* 4H-silicon carbide, P replacing C adjacent to Mg replacing Si (P_C–Mg_Si), 4H polytype, charge -1, C3v symmetry, local vibrational mode: the 4th highest of 5, mostly of atoms other than the defect's Mg, 2-fold degenerate, in a phonon gap: r²SCAN fraction of the mode's kinetic energy on a nearby Si atom (smaller contribution of 2 such atoms) 0.04
* wurtzite gallium nitride [P63mc], Li replacing Ga adjacent to B replacing Ga (Li_Ga–B_Ga), charge -2, C1 symmetry, local vibrational mode: the 6th highest of 8 found about its light atoms, in a phonon gap: r²SCAN (remark: further local modes may be missing) normalized kinetic energy distribution (KED) weight in the mode for a neighboring N atom 1.70 Å away from the defect's B 0.17, fraction of the mode's kinetic energy localized on the defect's B atom 0.17, normalized kinetic energy distribution (KED) weight in the mode for a neighboring N atom 1.69 Å away from the defect's B 0.15, normalized kinetic energy distribution (KED) weight in the mode for a neighboring N atom 1.55 Å away from the defect's B 0.12, normalized kinetic energy distribution (KED) weight in the mode for a neighboring N atom 1.72 Å away from the defect's B 0.11
* diamond-cubic Ge [Fd-3m], interstitial F next to interstitial F, at the measured lattice, charge 0, C2h symmetry, local vibrational mode: the 3rd highest of 4, shared by the defect's F and F: r²SCAN (remark: the cell may be too small) fraction of the mode's kinetic energy on one of the two F atoms of the defect 0.33, fraction of the mode's kinetic energy on the other of the two defect F atoms 0.32, fraction of the mode's kinetic energy on a nearby Ge atom (larger contribution of 2 such atoms) 0.07, fraction of the mode's kinetic energy on a nearby Ge atom (smaller contribution of 2 such atoms) 0.07, greater of the fractional contributions to the mode kinetic energy from the 2 Ge neighbours 1.96 Å away from the F of the defect 0.05, lesser of the fractional contributions to the mode kinetic energy from the 2 Ge neighbours 1.96 Å away from the F of the defect 0.05